Calculated properties

With HSE06+D3, we obtain for ilmenite-type TiSnO3 [R-3] a volume per atom of 15 Å^3/atom. Calculations on TiSn2O4 [P4_2/mbc] with r2SCAN+U yield a volume per atom of 15 Å^3/atom.